crystal; symmetry; system; method; remark; result
β-Ga2O3; -; Ca-for-Ga substitution next to a Be-for-Ga substitution, in its lowest form at each charge; r2SCAN; not checked against measurements; "relaxation volume (charge 0) 7.0 Å³; slope of the formation energy with tensile biaxial strain in the (001) plane (charge 0) -169 meV/%; slope of the formation energy with tensile strain under uniaxial stress along [100] (charge 0) -67 meV/%"
Ge-I; -; N at a substitutional site next to In at a substitutional site, in its lowest form at each charge; r2SCAN; -; "transition level above valence band (0/-1) 0.29 eV; pressure coefficient of the transition level's height above the valence band (0/-1) 26 meV/GPa; pressure coefficient of the transition level's depth below the conduction band (0/-1) 20 meV/GPa"
ScF3(100) (5-fold-coordinated site); -; ligand transfer F* + HI → I* + HF, which hands I to a top Sc atom (originally bonded to 5 F), 1.62 nm² cell; rev-vdW-DF2//r2SCAN+rVV10; not checked against measurements; "reaction energy (from the separated reactants to the separated products) 0.13 eV; reaction energy (from the separated reactants to the adsorbed products, before desorption) -0.08 eV; desorption energy of the gaseous product 0.22 eV"
polar o-ZrO2 co-doped with cation-site Y (3.12%) and anion-site Cl (1.56%); -; stress-free, one quasi-random Zr31YO63Cl cell; r2SCAN+rVV10; -; "mean Born effective charge of Y 4.04 e; mean Born effective charge of Zr 5.36 e; mean Born effective charge of O -2.68 e; mean Born effective charge of Cl -1.16 e"
zinc-blende GaAs; F-43m; As on Ga's site next to Sn on Ga's site, charge 0, spin 1/2, about Cs symmetry, nucleus: As with 4 Ga at 2.44 to 2.45 Å, 5.56 Å from the atom with the most spin; HSE06; -; "quadrupole coupling eQVzz/h of ⁷⁵As -13.4 MHz; field-gradient asymmetry η 0.32; net spin on the atom (in its Voronoi cell) 0.014 electrons; net s spin on the atom (in its PAW sphere) 0.002 electrons; net p spin on the atom (in its PAW sphere) 0.006 electrons"
pristine (10-10) face of GaN; -; ordered monolayer of the alcohol C18H38O (R-OH → RO* + H*, R = octadecyl, H* on a surface anion), 2.43 molecules per nm², 2 per cell; rev-vdW-DF2; this kind of calculation missed its lab check; monolayer thickness (from the uncoated surface's top atom to the molecules', not counting H) 11.1 Å
octafluorocyclobutane adsorbed on a free monolayer of WS2; -; coverage 0.72 per nm², intact; r2SCAN+rVV10; -; "deformation energy of the surface 0.00 eV; deformation energy of the adsorbate 0.00 eV; interaction energy of the deformed adsorbate and surface -0.34 eV; nonlocal dispersion term of the adsorption energy -0.27 eV"
cubic Y2O3; -; Sb-for-Y substitution, charge +1, spin 1/2, on the Y site with 6 O at a mean 2.28 Å, about C3 symmetry, nucleus: Y with 6 O at 2.24 to 2.32 Å, 4.02 Å from the atom with the most spin, mean of 3 alike; DD-PBE0 on HSE06 geometries; "this charge is never the stable one; the isotropic part lacks core polarization"; "isotropic ⁸⁹Y hyperfine coupling a -3.26 MHz; axial ⁸⁹Y hyperfine coupling b (A∥ = a + 2b) -0.36 MHz"
Ta diffusion along the Σ5 (001) twist GB in fcc Rh; -; -; PBEsol; the same calculation in r2SCAN missed its lab check; "energy of the substitutional Ta above the most stable state of Ta there 0.00 eV; energy of the pair of substitutional Ta and a vacancy on Rh sites above the most stable state of Ta there 1.32 eV; energy of the Ta interstitial or interstitialcy above the most stable state of Ta there 1.72 eV"
rutile TiO2; -; Ni-for-Ti substitution, charge -2, spin 1, about D2h symmetry, nucleus: Ti with 6 O at 1.87 to 2.01 Å, 2.9 Å from the atom with the most spin, mean of 2 alike; HSE06; hardly checked against measurements for such a metal; "principal ⁴⁷Ti hyperfine value (smallest in size) -0.05 MHz; principal ⁴⁷Ti hyperfine value (middle in size) 0.36 MHz; principal ⁴⁷Ti hyperfine value (largest in size) 0.53 MHz; core-polarization part of the isotropic ⁴⁷Ti hyperfine coupling -0.01 MHz"
Ni2Al3; P-3m1; free-standing 1 nm thick (11-20) film, 5 atomic layers; PBEsol on rescaled r2SCAN geometries; not checked against measurements; "excess energy over the bulk crystal (0 K) 0.316 eV/atom; excess energy per nominal surface area (0 K) 1.88 J/m²"
Si vacancy with added 2 H near the interface of nitrided SiO2 on 4H-SiC(11-20); -; 2.2 Å into the 4H-SiC from interface 1; HSE06; "one site in one model; a metastable level; the passivant doesn't stay bonded at the defect; the defect moves or rebonds away from this site; includes a wider rearrangement of the stack; its rebonding leaves an atom further out short of a bond; its depth differs with its charge; this method missed its lab check"; transition level above valence band of 4H-SiC (+4/+3) 0.65 eV